Simulation summary

crystal	symmetry	system	method	remark	result
orthorhombic Ag₂Nb₃Se₆Te	No. 38	(010) slab, 10.2 Å film	HSE06 hybrid DFT	doubtful: it includes the strain energy of another functional's geometry	surface energy 0.81 J/m²
delafossite CuInO2	R-3m	Er substituting for In, 1 in 7	r2SCAN0	doubtful	computed widest gap near the Fermi level 2.922 eV; computed gap between filled and empty levels 2.922 eV
rhombohedral GeSi₇	No. 166	point defect Mg_Si (next to 6 Si), 1 in 28	optB88-vdW	doubtful: it includes the strain energy of another functional's geometry	substitution energy -0.36 eV
hexagonal Ti₂PtNiAl₂	No. 187	(112̄0) slab, 4.3 Å film	r2SCAN meta-GGA	-	work function 4.68 eV
Zn₂In₃	-	(100)-cut slab, about 11 Å thick, with Al for the outermost In	EV93	-	work function 3.87 eV
A15 Ta₃Sn	-	point defect Sb_Ta, 1 in 24	r2SCAN meta-GGA	-	lattice constant a 5.309 Å; mean distance from the doped site to its 14 nearest neighbours 3.148 Å; change in volume per atom 0.915 %
monoclinic Mo₂Se₃Te	No. 12	-	PET-OMat-S+D3(BJ) (machine-learned potential)	-	lowest optical phonon at the zone centre (negative if imaginary) 23.24 cm⁻¹
tetragonal ZrCd	No. 129	(100) slab, 9.2 Å film	GGA-PBEsol	-	surface energy 1.55 J/m²
triclinic Te₅S	No. 1	-	r2SCAN+D3(BJ)-ATM+SOC	doubtful: the cell and its end members may not have kept one structure	energy of mixing from S and Te in the P3221 structure 21.69 meV/atom
monoclinic In₅NP₂As₂	No. 8	-	SevenNet-l3i5 (machine-learned potential)	-	shear modulus (Hill average) 27.54 GPa; Young's modulus (Hill average) 70.80 GPa; Poisson's ratio (Hill average) 0.286; Vickers hardness (empirical estimate) 4.158 GPa; longitudinal speed of sound in a polycrystal 4.145 km/s; transverse speed of sound in a polycrystal 2.271 km/s
rhombohedral La₈As₅S₃	No. 166	-	r2SCAN meta-GGA	-	elastic constant C33 113.3 GPa; elastic constant C44 59.19 GPa; Poisson's ratio (Hill average) 0.251; longitudinal speed of sound in a polycrystal 4.778 km/s; transverse speed of sound in a polycrystal 2.755 km/s; elastic Debye temperature 299.2 K
tetragonal Cr₃B₂	No. 127	(101) slab, 5.1 Å film	GGA-PBEsol	doubtful	work function 4.23 eV
SrIn2P2	R-3m	As substituting for P, 1 in 14	r2SCAN+D3(BJ)-ATM	-	substitution energy -0.01 eV
tetragonal CaTi₂Ga₄	No. 139	(100) slab, 3.4 Å film	DFT-LDA	-	work function 4.60 eV
tetragonal BaIr₄Si₄	No. 87	-	HSE06 hybrid DFT	-	computed band gap 0.00 eV
K₂CdGeSe₄	-	(100)-cut slab, about 8 Å thick (on the ordered crystal's own axes), with Te for the outermost Se	HSE06 hybrid DFT	-	computed band gap 2.29 eV
monoclinic CrW₅B₈	No. 5	-	BEEF-vdW	doubtful: it includes the strain energy of another functional's geometry	formation energy -0.28 eV per atom
tetragonal sodium metagallate	No. 122	(110) slab, 5.5 Å film	r2SCAN meta-GGA	-	surface energy 1.25 J/m²
In4GaP4Sb	Imm2	(100) surface, 4.2 Å film	HSE06 hybrid DFT	-	electron affinity 3.77 eV
rhombohedral scandium sesquitelluride	No. 148	(101̄0) slab, 8.1 Å film	DFT-LDA	-	ionization potential 5.36 eV
Fr3FeF6	Fm-3m	Zn substituting for Fe, 1 in 4	r2SCAN+rVV10	doubtful: the moment doesn't fit the electron count, so bands are partly filled on this k-mesh	computed widest gap near the Fermi level 2.338 eV; computed gap between filled and empty levels 0.000 eV
tetragonal LaAuZn₂Ge	No. 107	(100) slab, 4.2 Å film	GGA-PBEsol	-	work function 4.04 eV
Nb4ZnSnC2	P-6m2	neutral Sn-on-Nb antisite (site 1 of 2), 32-atom cell	r2SCAN meta-GGA	-	mean outward shift of the defect site's first shell of neighbours 0.078 Å; largest shift of a host atom 0.130 Å
orthorhombic KZrF₅	No. 71	(001) slab, 4.6 Å film	r2SCAN meta-GGA	-	ionization potential 9.53 eV